1. ordered Al₂.₅In₀.₅N₂As in Cm: GGA-PBEsol average N-site bond length (4 nearest neighbors) 2.031 Å